DFT results

Compound, Case, Functional, Remark, Zr 3d5/2 chemical shift referenced to the substrate's own Zr 3d5/2 line [eV]
bare monoclinic ZrO2(-111), "surface Zr atom (bonded to 6 O, and to F of the adsorbate; 1.6 Å below the adsorbate-free surface's top heavy atom; one of 3 alike) beside the adsorbed product of the step WF5* → WF4* + F* (earlier: WF6 dissociates at its bond to F), coverage 0.75 per nm²", HSE06 ΔSCF on r2SCAN+rVV10 geometries, "its lab check passed, but had no case like this; the product may have lower forms; less sure for a transition metal in a compound", 0.34